Simulation summary

formula	symmetry	method	highest phonon frequency at q = 0 for the cell used in the calculation [cm⁻¹]
Al₃BAs₄	Amm2	r²SCAN	537.1